Calculated properties

| crystal | case | theory | remark | initial-state Zn 1s core-level shift (CLS) from the mean binding energy of all Zn sites, averaged over the 16 with 4 O nearest neighbours [eV] | initial-state Zn 1s core-level shift (CLS) from the mean binding energy of all Zn sites, averaged over the 8 with 5 O nearest neighbours [eV] |
|---|---|---|---|---|---|
| amorphous indium gallium zinc oxide with an atomic ratio of In:Ga:Zn = 5:1:3 | 24 Zn atoms, undefected host, quenched structure no. 6 | r²SCAN | not checked against measurements; a learned potential made the glass | 0.04 | -0.07 |